First-principles data

We ran harmonic transition-state theory on RPBE//rev-vdW-DF2 on RuOF4* → RuOF3* + F* on Ru(0001) precovered with 7.9 NH/nm² (1.02 nm² surface supercell) (remark: the barrier may be too high, as the path starts above the reactants' lowest state; the layer rearranges into a higher form than its reference, and a lower one may exist; may be too fast, as any rise to the separated fragments isn't counted) and found that its log₁₀ of the reaction probability per gas-surface collision at 300 °C, without blocking by the layer is 0.0. We ran harmonic transition-state theory on optB88-vdW//rev-vdW-DF2 on MoOCl3* dissociation to MoOCl2* + Cl* on Al/Mo(110) with 14.3 Al atoms/nm² (1.12 nm² surface supercell) (remark: the same calculation in rev-vdW-DF2 missed its lab check on clean surfaces' barriers; may be too fast, as any rise to the separated fragments isn't counted) and found that its log10 of the reaction probability per gas-surface collision at 300 °C is 0.0. We ran harmonic transition-state theory on rev-vdW-DF2 on the reaction Ni(iPr-amd)2* → Ni(CH3CH(CH3)NC(CH2)NCH(CH3)CH3)(iPr-amd)* + H* on Ni/Si-terminated NiSi(111) precovered with 0.6 iPr-amd per nm² (1.54 nm² cell, iPr-amd: N,N'-diisopropylacetamidinate) (remark: this method missed its lab check on clean surfaces' barriers; may be too fast, as any rise to the separated fragments isn't counted) and found that its log₁₀ of the reaction probability per gas-surface collision at 300 °C, without blocking by the layer is -1.8. We ran harmonic transition-state theory on RPBE//rev-vdW-DF2 on the dissociation of adsorbed SiH3CH3 into adsorbed CH3 and SiH3 on Si-terminated Mo3Si(110) with 5.9 preadsorbed I atoms per nm² (1.35 nm² surface supercell) (remark: the layer rearranges into a higher form than its reference, and a lower one may exist) and found that its log₁₀ of the reaction probability per gas-surface collision at 300 °C, without blocking by the layer is -28.0. When CH3CH2OH* → CH3CHOH* + H* on Rh(111) precovered with 3.0 PF3/nm² (1.01 nm² surface supercell) is calculated with harmonic transition-state theory on rev-vdW-DF2 (remark: this method missed its lab check on clean surfaces' barriers; any barrier to entering the layer is left out), the log₁₀ of the reaction probability per gas-surface collision at 300 °C, without blocking by the layer is -1.2. We ran harmonic transition-state theory on r²SCAN+rVV10//rev-vdW-DF2 on NH3* → NH2* + H* on Ir(111) precovered with 2.9 PF3/nm² (1.03 nm² surface supercell) (remark: the same calculation in rev-vdW-DF2 missed its lab check on clean surfaces' barriers; any barrier to entering the layer is left out) and found that its log₁₀ of the reaction probability per gas-surface collision at 300 °C, without blocking by the layer is -1.9. We ran harmonic transition-state theory on rev-vdW-DF2 on the reaction Nb(CH3)3Cl2* → Nb(CH2)(CH3)2Cl2* + H* on Si-terminated NbSi2(10-12) precovered with 9.8 H per nm² (1.53 nm² cell) (remark: this method missed its lab check on clean surfaces' barriers; the surface itself rearranges; the layer rearranges into a higher form than its reference, and a lower one may exist; may be too fast, as any rise to the separated fragments isn't counted) and found that its log₁₀ of the reaction probability per gas-surface collision at 300 °C, without blocking by the layer is -3.7. We ran harmonic transition-state theory on optB88-vdW//rev-vdW-DF2 on cleavage of SiHCl3* into SiHCl2* + Cl* on a tetragonal WSi2(112) slab terminated by Si and pre-covered by 9.6 CO per nm² (1.24 nm² surface supercell) (remark: the same calculation in rev-vdW-DF2 missed its lab check on clean surfaces' barriers; the layer has a lower arrangement that the search missed; the surface itself rearranges; counts from the reactant's rearranged layer; the top may be too high, as its layer is in a higher form than the reactant's; the search may have missed a lower arrangement of the layer; may include a further rebuilding of the surface; the layer is metastable) and found that its log₁₀ of the reaction probability per gas-surface collision at 300 °C, without blocking by the layer is -8.5. We ran harmonic transition-state theory on optB88-vdW//rev-vdW-DF2 on F loss from adsorbed RhF6 to give RhF5* and F* on the Al/Rh termination of RhAl(110) in the presence of preadsorbed Rh (15.8 atoms nm⁻²) (1.01 nm² surface supercell) (remark: the same calculation in rev-vdW-DF2 missed its lab check on clean surfaces' barriers; the surface itself rearranges; may be too fast, as any rise to the separated fragments isn't counted) and found that its log10 of the reaction probability per gas-surface collision at 300 °C is 0.0. When the reaction Mo(N(CH3)2)4* → Mo(CH3NCH2)(N(CH3)2)3* + H* on Si-terminated tetragonal MoSi2(112) precovered with 4.8 H per nm² (1.65 nm² surface supercell) is calculated with harmonic transition-state theory on r²SCAN+rVV10//rev-vdW-DF2 (remark: the same calculation in rev-vdW-DF2 missed its lab check on clean surfaces' barriers; the surface itself rearranges; any barrier to entering the layer is left out; may be too fast, as any rise to the separated fragments isn't counted), the log₁₀ of the reaction probability per gas-surface collision at 300 °C, without blocking by the layer is 0.0. When the fragmentation of adsorbed TiCl4 into adsorbed TiCl3 and one chlorine adatom on the Si-terminated (111) face of C54 TiSi2 precovered with hydrogen at an areal density of 17.6 atoms/nm² (1.36 nm² surface supercell) is calculated with harmonic transition-state theory on rev-vdW-DF2 (remark: this method missed its lab check on clean surfaces' barriers; the layer has a lower arrangement that the search missed; the barrier may be too high, as the path starts above the reactants' lowest state; the surface itself rearranges; the search may have missed a lower arrangement of the layer; may include a further rebuilding of the surface; may be too fast, as any rise to the separated fragments isn't counted), the log₁₀ of the reaction probability per gas-surface collision at 300 °C, without blocking by the layer is -7.1. We ran harmonic transition-state theory on rev-vdW-DF2 on the reaction Al(EtCp)Cl2* → Al(EtCp)Cl* + Cl* on Al-terminated NiAl(100) (remark: this method missed its lab check on barriers) and found that its log10 of the reaction probability per gas-surface collision at 300 °C is 0.0. We ran harmonic transition-state theory on r²SCAN+rVV10//rev-vdW-DF2 on the reaction Si2H6* → SiH3SiH2* + H* on Ru/Si-terminated CsCl-type RuSi(110) precovered with 7.2 Cl per nm² (0.97 nm² cell) (remark: the same calculation in rev-vdW-DF2 missed its lab check on clean surfaces' barriers; the surface itself rearranges; the layer rearranges into a higher form than its reference, and a lower one may exist; any barrier to entering the layer is left out) and found that its log₁₀ of the reaction probability per gas-surface collision at 300 °C, without blocking by the layer is 0.0. We ran harmonic transition-state theory on optB88-vdW//rev-vdW-DF2 on the reaction Cu(dmap)2* → Cu(dmap)* + dmap* on Al-terminated θ-CuAl2(001) precovered with 2.7 CH3CH(CH2)CH3 per nm² (1.83 nm² cell, dmap: 1-dimethylamino-2-propoxide) (remark: the same calculation in rev-vdW-DF2 missed its lab check on clean surfaces' barriers; the surface itself rearranges; the layer rearranges into a higher form than its reference, and a lower one may exist; the search may have missed a lower arrangement of the layer; any barrier to entering the layer is left out; may be too fast, as any rise to the separated fragments isn't counted) and found that its log₁₀ of the reaction probability per gas-surface collision at 300 °C, without blocking by the layer is 0.0. When the reaction Pt(CH2CHCH2)2* → Pt(CH2CHCH2)* + CH2CHCH2* on Si-terminated PtSi(011) (axes b < a < c) precovered with 15.8 Si per nm² (1.58 nm² surface supercell) is calculated with harmonic transition-state theory on RPBE//rev-vdW-DF2 (remark: the barrier may be far too high, as the path may not begin at the reactant's lowest pose; the surface itself rearranges; the search may have missed a lower arrangement of the layer; may be too fast, as any rise to the separated fragments isn't counted), the log10 of the reaction probability per gas-surface collision at 300 °C is 0.0. We ran harmonic transition-state theory on RPBE//rev-vdW-DF2 on the reaction AlH3(N(CH3)3)* → AlH2(N(CH3)3)* + H* on Al-terminated Al3Ta(110) precovered with 7.2 CH3 per nm² (1.4 nm² surface supercell) (remark: the layer has a lower arrangement that the search missed; any barrier to entering the layer is left out; only an estimate, as no saddle converged; may be too fast, as any rise to the separated fragments isn't counted) and found that its log₁₀ of the reaction probability per gas-surface collision at 300 °C, without blocking by the layer is -10.8.